At the r2SCAN+D3(BJ) level, a neutral oxygen interstitial defect (O_{i}) in Al2Cu9Ge (P4/mmm) (48-atom cell, from the pure elements) shows an E_f of -0.85 eV.

At the MS-B86bl level, a neutral ytterbium vacancy (VYb) in Cd2YbSb2 (P-3m1) (30-atom cell, from the pure elements) (remark: doubtful: it includes the strain energy of another functional's geometry) shows an E_f of 3.05 eV.

At the MS-B86bl level, a neutral tantalum vacancy (VTa) (site 3 of 3) in Cr3Mo2Ta3N4 (P4mm) (48-atom cell, from the pure elements) (remark: doubtful: it includes the strain energy of another functional's geometry) shows an E_f of 3.24 eV.

At the HSE level, a neutral arsenic antisite on the indium site (AsIn) in InSr2As2 (Cc) (30-atom cell, from the pure elements) (remark: doubtful: it includes the strain energy of another functional's geometry) shows an E_f of 0.13 eV.

At the HSE06+D3(BJ) level, neutral interstitial sulfur (S_{i}) in SnPdS4 (C2/m) (36-atom cell, from the pure elements) (remark: doubtful: it includes the strain energy of another functional's geometry) shows an E_f of 1.12 eV.

At the r2SCAN+D3(BJ)-ATM level, a neutral silver vacancy (VAg) (6-fold site) in Ag3CsBr6 (P1) (30-atom cell, from the pure elements) shows an E_f of 1.57 eV.

At the GGA-PBEsol level, a neutral H interstitial in Sc4Pt2AuAg (R-3m) (32-atom cell, from the pure elements) shows an E_f of -0.13 eV.

At the LDA level, a neutral H interstitial in Zn3GaO4 (I-42m) (32-atom cell, from the pure elements) (remark: doubtful: it includes the strain energy of another functional's geometry) shows an E_f of 0.18 eV.

At the GGA-PBEsol level, a neutral cobalt antisite on the nickel site (CoNi) in NiCo4RhIr2 (P4/mmm) (32-atom cell, from the pure elements) shows an E_f of -0.04 eV.

According to SevenNet-l3i5 (machine-learned potential), a neutral zirconium antisite on the nickel site (ZrNi) in CuNiZr4 (I422) (24-atom cell, from the pure elements) has an E_f of 2.22 eV.

At the r2SCAN+SOC level, a neutral scandium vacancy (VSc) (14-fold site) in Sn2PtSc6 (P31m) (27-atom cell, from the pure elements) (remark: doubtful: it includes the strain energy of another functional's geometry) shows an E_f of 2.23 eV.

According to r²SCAN, a neutral hafnium antisite on the zirconium site (HfZr) (site 2 of 2) in TaZr2Hf3N6 (P3m1) (48-atom cell, from the pure elements) has an E_f of 0.05 eV.